Computed values

| Formula | Space group | System | Functional | Calculated band gap E_g [eV] |
|---|---|---|---|---|
| BeAlZrBO6 | No. 2 | - | DD-RSH-CAM with spin-orbit coupling | 7.31 |
| CaFeIrSi2 | I-4m2 | - | r2SCAN | 0.00 |
| MnTaN | No. 129 | - | r2SCAN | 0.00 |
| ZnSn2Sb2 | No. 5 | - | HSE06+D3 | 0.54 |
| NbVS4 | Pmma | - | HSE06 | 0.60 |
| HgSe2S4 | C2 | - | HSE06 | 2.25 |
| AsTeCl | P3c1 | - | HSE06 | 1.88 |
| Mo4C | No. 129 | - | r2SCAN | 0.00 |
| Ag2ScSbO5 | No. 52 | - | r2SCAN+rVV10 | 1.20 |
| Cu5AlO4 | No. 166 | - | r2SCAN | 0.24 |
| BeSnBi2 | No. 139 | - | r2SCAN+rVV10 | 0.00 |
| MgHf2O5 | No. 9 | spin-restricted | r2SCAN | 5.16 |